Calculated properties

When the (100) facet of GaAl3N4 in Pmn21, orthorhombic is calculated with r²SCAN, the E_surf is 2.4 J m⁻². We ran r²SCAN+U on the (10-14) facet of Co2O3 in R-3c, rhombohedral (ISPIN = 1) and found that its E_surf is 2.7 J m⁻². When the (011) facet of In14Ge6SeS28 in P-1, triclinic is calculated with r²SCAN, the E_surf is 0.2 J m⁻². We ran r²SCAN+rVV10 on the (10-13) facet of Cs3BiO in P31, trigonal (remark: may be polar) and found that its E_surf is 0.3 J m⁻². We ran r²SCAN+rVV10 on the (21-30) surface of K2Zr3Pd9P7 in P-6 and found that its E_surf is 1.3 J m⁻². We ran r²SCAN on the (110) surface of Ta6NiOs in Pm-3 (no spin) and found that its E_surf is 3.2 J m⁻². We ran r²SCAN on the (111) facet of Ba3HfNb4O15 in P4bm, tetragonal and found that its E_surf is 1.0 J m⁻². When the (111) facet of Sr6ZrO8 in Fm-3m, cubic is calculated with r²SCAN, the E_surf is 1.2 J m⁻². We ran r²SCAN on the (331) facet of ZrOsTe in F-43m, cubic (remark: may be polar) and found that its E_surf is 1.6 J m⁻². When the (101) surface of TiW2Au in P42/mmc is calculated with r²SCAN, the E_surf is 2.6 J m⁻². We ran r²SCAN+rVV10 on the (210) facet of InBF4 in Pnma, orthorhombic (remark: perhaps lowered by a distortion) and found that its E_surf is 0.2 J m⁻². We ran r²SCAN on the (10-11) facet of Ta2WC3 in P63mc, hexagonal and found that its E_surf is 3.1 J m⁻².